Computed values

| formula | space group | functional | result |
|---|---|---|---|
| BiC₂GeSc₄ | P6̄m2, no. 187 | r²SCAN | Sc 3d partial density of states at the Fermi level per eV per Sc atom 0.46; Ge 4s partial density of states at the Fermi level per eV per Ge atom 0.015; Ge 4p partial density of states at the Fermi level per eV per Ge atom 0.34; C 2p partial density of states at the Fermi level per eV per C atom 0.015; Bi 6s partial density of states at the Fermi level per eV per Bi atom 0.015; Bi 6p partial density of states at the Fermi level per eV per Bi atom 0.31 |
| ScZrCo10 | Pmmm | r²SCAN | Sc 3d partial density of states at the Fermi level per eV per Sc atom 0.52; Zr 4d partial density of states at the Fermi level per eV per Zr atom 0.78; Co 3d partial density of states at the Fermi level per eV per Co atom 0.76 |